Crystal, Space group, Case, Theory, Remark, Result
wurtzite CuCl, P63mc, "(11-20) surface, 3.7 Å film", PBEsol, -, mean distance to the nearest neighbour 2.202 Å; distance between the film's outermost nuclei 2.166 Å; shortest distance between two atoms 2.202 Å
Sc2Au2SnGe, P-4m2, "Mn substituting for Sc (site 2 of 2), 1 in 8", HSE06, "doubtful: the moment doesn't fit the electron count, so bands are partly filled on this k-mesh", calculated gap between filled and empty levels 0.000 eV; net spin moment of the cell 4.75 μB; largest spin moment on one atom 4.425 μB
PtTe2 (platinum ditelluride), P-3m1, "(11-20) surface plane, 10.1 Å thick", LDA, -, surface energy 0.98 J/m²
CoNiCu, Imm2, "(1 0 0) surface plane, 6.2 Å thick", PBEsol, -, density of states within about 0.2 eV of the Fermi level 1.305 states/eV per atom; spin polarisation near the Fermi level -72.62 %; largest spin moment on one atom 1.832 μB
ordered PtGe0.5Si0.5, P2_1/m, "(0 1 0) surface plane, 7.4 Å thick", PBE, -, density of states within about 0.2 eV of the Fermi level 0.417 states/eV per atom
AgSn2, Fm-3m, "In_{Sn}, 1-in-16 replacement", rev-vdW-DF2, doubtful: it includes the strain energy of another functional's geometry, substitution energy -0.12 eV
Au6CdZrS6, R3, -, WC, -, calculated band gap 0.61 eV
Ba3NBi, P6_3/mmc, -, PBE, -, volume 34.9 Å³ per atom
ordered Mg0.5Cd0.5Se, P3m1, "(11-20) surface plane, 6.4 Å thick", PBEsol, -, mean distance to the nearest neighbour 2.548 Å; distance between the film's outermost nuclei 4.678 Å; shortest distance between two atoms 2.491 Å
ordered ZrSe1.5S0.5, Cm, "two-dimensional structure, N = 2 layers", HSE06, -, calculated smallest direct gap 1.075 eV
KNaTa2O6, R3, -, PW91, -, electron effective mass 2.93 electron masses
MnS (manganese(II) sulfide), Fm-3m, "(1 1 0) surface plane, 10.1 Å thick", PBE, -, density of states within about 0.2 eV of the Fermi level 0.802 states/eV per atom; spin polarisation near the Fermi level -21.27 %; largest spin moment on one atom 3.431 μB